adsorbed CH3CH2CH2N(CH3)CH3 on Ni–Si-terminated NiSi(010) (lattice constants ordered b < a < c) was studied in rev-vdW-DF2 (remark: this method missed its lab check on binding energies), where its Gibbs adsorption energy within the harmonic approximation at 200 °C and 10 Pa equals 0.13 eV, its Gibbs adsorption energy within the harmonic approximation at 300 °C and 10 Pa equals 0.41 eV and its Gibbs adsorption energy within the harmonic approximation at 400 °C and 10 Pa equals 0.68 eV. CH3CCH on the Si/Ti-terminated (0001) surface of Ti5Si3 was studied in RPBE//rev-vdW-DF2 (remark: the same calculation in rev-vdW-DF2 missed its lab check on binding energies; the program warned about an electronic state), where its Gibbs adsorption energy within the harmonic approximation at 200 °C and 10 Pa equals -1.81 eV, its Gibbs adsorption energy within the harmonic approximation at 300 °C and 10 Pa equals -1.53 eV and its Gibbs adsorption energy within the harmonic approximation at 400 °C and 10 Pa equals -1.25 eV. Al(N(CH3)2)2(CH3) adsorbed on Al-terminated D023-ZrAl3(110) was studied in rev-vdW-DF2 (remark: this method missed its lab check on binding energies), where its Gibbs adsorption energy within the harmonic approximation at 200 °C and 10 Pa equals -1.18 eV, its Gibbs adsorption energy within the harmonic approximation at 300 °C and 10 Pa equals -0.85 eV and its Gibbs adsorption energy within the harmonic approximation at 400 °C and 10 Pa equals -0.52 eV. Within optB88-vdW//rev-vdW-DF2, Al(C2H5)F2 on the Al/Ru-terminated (110) surface of RuAl (remark: the same calculation in rev-vdW-DF2 missed its lab check on binding energies) is found to have a Gibbs adsorption energy within the harmonic approximation at 200 °C and 10 Pa of -0.39 eV, a Gibbs adsorption energy within the harmonic approximation at 300 °C and 10 Pa of -0.10 eV and a Gibbs adsorption energy within the harmonic approximation at 400 °C and 10 Pa of 0.19 eV. Al(Me-amd)Cl2 adsorbed on Al/Cu-terminated θ-CuAl2(101) (Me-amd: N,N'-dimethylacetamidinate) was studied in r²SCAN+rVV10//rev-vdW-DF2 (remark: the same calculation in rev-vdW-DF2 missed its lab check on binding energies; some starts fell apart, so it may be short-lived), where its Gibbs adsorption energy within the harmonic approximation at 200 °C and 10 Pa equals -0.29 eV, its Gibbs adsorption energy within the harmonic approximation at 300 °C and 10 Pa equals 0.02 eV and its Gibbs adsorption energy within the harmonic approximation at 400 °C and 10 Pa equals 0.32 eV. Within r²SCAN+rVV10//rev-vdW-DF2, Al(N(CH3)2)2(dmap) adsorbed on Al-terminated NiAl(100) (dmap: 1-dimethylamino-2-propoxide) (remark: the same calculation in rev-vdW-DF2 missed its lab check on binding energies) is found to have a Gibbs adsorption energy within the harmonic approximation at 200 °C and 10 Pa of -1.89 eV, a Gibbs adsorption energy within the harmonic approximation at 300 °C and 10 Pa of -1.55 eV and a Gibbs adsorption energy within the harmonic approximation at 400 °C and 10 Pa of -1.22 eV. Within optB88-vdW//rev-vdW-DF2, CH3NH2 adsorbed on Al/Cu-terminated η2-CuAl(001) (axes b < c < a) (remark: the same calculation in rev-vdW-DF2 missed its lab check on binding energies) is found to have a Gibbs adsorption energy within the harmonic approximation at 200 °C and 10 Pa of -0.14 eV, a Gibbs adsorption energy within the harmonic approximation at 300 °C and 10 Pa of 0.11 eV and a Gibbs adsorption energy within the harmonic approximation at 400 °C and 10 Pa of 0.35 eV. Within RPBE//rev-vdW-DF2, AlH2(dmap) adsorbed on Al-terminated Ni2Al3(10-11) (dmap: 1-dimethylamino-2-propoxide) (remark: the same calculation in rev-vdW-DF2 missed its lab check on binding energies) is found to have a Gibbs adsorption energy within the harmonic approximation at 200 °C and 10 Pa of 0.12 eV, a Gibbs adsorption energy within the harmonic approximation at 300 °C and 10 Pa of 0.42 eV and a Gibbs adsorption energy within the harmonic approximation at 400 °C and 10 Pa of 0.72 eV.